{"formula": "Pd2Pt2Sn", "sg": "C2/m", "case": "(100) surface, 9.4 Å film", "xc": "PET-OMat-S (machine-learned potential)", "specific surface energy [J m-2]": 1.2}